1. Pt4CaSi2 (111) (P42/mnm, no. 136): r2SCAN meta-GGA work function 4.2 eV
2. ordered Ga0.5Al0.5N (P3m1, no. 156): HSE06 (on a learned potential's structures, which DFT didn't relax again where its forces were small, with any size correction from that potential's own relaxations, and in HSE06's lattice) HSE06 diffusion barrier for interstitial copper along the most favourable path 0.811 eV
3. LuIn2 (Cmmm): r2SCAN meta-GGA atomic volume 24 Å³/atom
4. Gd2Re3Os (P63/mmc): r2SCAN meta-GGA atomic volume 19 Å³/atom
5. Pt2MgSc3 (P-3m1, no. 164): r2SCAN meta-GGA atomic volume 19 Å³/atom
6. Ag4SiO4 (P42/n), start: HSE06: G0W0 from HSE06 lowest direct HSE06+G0W0 bandgap 3.08 eV, E_g^dir − E_g (HSE06+G0W0) 0.35 eV
7. YZn3P3 (Cmcm): r2SCAN meta-GGA atomic volume 19 Å³/atom
8. Ir7ZrN16 (P1, no. 1): r2SCAN meta-GGA shear modulus G 157 GPa, E 407 GPa
9. GdK3Br3Cl3 (P21, no. 4): r2SCAN+rVV10 formation enthalpy -2.3 eV atom⁻¹
10. SiF4 (I-43m), (111) surface: r2SCAN+rVV10 surface energy σ 0.1 J m⁻²
11. Ti6ON5 (131) (C2/m, no. 12): r2SCAN meta-GGA surface energy σ 1.5 J m⁻²
12. Ru3Zr3Ge2B (11-21) (P-62m, no. 189): r2SCAN meta-GGA ΔE_ads of undissociated H2O at the r²SCAN level -0.99 eV
13. Ga3SiCN3 (Pm, no. 6): G0W0 from r2SCAN calculated difference between the direct and fundamental G0W0 band gaps without excitonic effects 0.00 eV
14. Ta7S12 (C2/m), (001) surface: r2SCAN+rVV10 work function 6.0 eV
15. In3AsP2 (Cc, no. 9): HSE06 hybrid DFT calculated band-gap energy 1.1 eV
16. Ti3Ba3O8 (C2/m, no. 12): r2SCAN meta-GGA formation enthalpy -3.2 eV atom⁻¹
17. In2ZnGeN4 (I-42m, no. 121): HSE06 hybrid DFT magnetic moment per atom 0.0 μB/atom
18. Ti5Te (C2/m, no. 12): DFT (PBEsol) calculated band-gap energy 0.0 eV
19. Ru3MnCu3CaO12 (R-3, no. 148): r2SCAN meta-GGA B_0 235 GPa
20. TiGeO3 (I4/m): HSE06 hybrid DFT calculated minimum direct band gap 3.07 eV, calculated band gap in the presence of spin-orbit coupling 3.07 eV, ρ 3.88 g cm⁻³, formation energy ΔE_cp relative to the most competing phases 167 meV atom⁻¹
21. Ga2Sr3O6 (I4/mmm, no. 139): r2SCAN+rVV10 electron DOS mass 0.43 m_e, hole density-of-states effective mass 2.25 m_e, minimum CB to CB+1 separation ΔE_min around the CBM 1.52 eV, lightest principal electron mass 0.33 m_e, largest principal value of the conduction-band effective mass tensor 0.90 m_e, magnitude of the exchange splitting of the conduction band edge 0.00 eV
22. Cu5Ge (R32, no. 155): r2SCAN+rVV10 atomic volume 12 Å³/atom
23. Pb5Ir3La2 (101) (Ibam, no. 72): r2SCAN meta-GGA (remark: on (101), with the saddle 0.20 eV below the gas) H2O dissociation barrier starting from the gas-phase molecule at the r2SCAN level 0.00 eV
24. La3SiBr3 (I4132, no. 214): r2SCAN+rVV10 shear modulus G 19 GPa, E 49 GPa
25. Rh7Ta (Fm-3m, no. 225): r2SCAN meta-GGA magnetic moment per atom 0.0 μB/atom
26. ordered Pb3Hf0.125Ti0.875O5 (1-10) (P1, no. 1): r2SCAN meta-GGA (remark: perhaps lowered by a distortion) surface energy σ 0.5 J m⁻²
27. VBaCsSe4 (P21/m, no. 11): r2SCAN+rVV10 magnetic moment per atom 0.0 μB/atom
28. CdAl2Se4 (Fd-3m): HSE06 with spin-orbit coupling where it matters, averaged at 300 K, over all directions direction-averaged hole mass from HSE06 0.95 m_e
29. ordered Hg0.5Cd0.5Te0.5Se0.5 (R3m, no. 160), F interstitial: r2SCAN+rVV10 interstitial fluorine binding energy 2.49 eV, volume occupied by a single inserted F atom -2.9 Å3, change in total cell magnetisation on addition of one fluorine atom 0.00 Bohr magnetons
30. AuCd5 (P-62m): r2SCAN meta-GGA elongation of the crystal's equilibrium form 1, Wulff shape flatness 1.47, percentage of total facet area from the dominant form in the equilibrium morphology 33 %, weighted surface energy of the Wulff shape 0.53 J m⁻², formation energy of a 5-nanometer particle 0.009 eV atom⁻¹, sphericity (Wulff construction) 0.93
31. Ba3Bi2TeO9 (P-3c1): r2SCAN meta-GGA ρ 7.39 g cm⁻³, formation energy ΔE_cp relative to the most competing phases -4 meV atom⁻¹, atomisation energy per atom 4.65 eV atom⁻¹
32. calcite-type ScBO3 (R-3c, no. 167): DD-RSH-CAM calculated band-gap energy 8.4 eV